compound & symmetry & functional & harmonic mean of the directional hole effective masses [mₑ] \\
\hline
Sr2Li2PAs & P-6m2 & r2SCAN+D3(BJ) & 0.341 \\
Ca2GeSe3 & P-3m1 & WC & 0.667 \\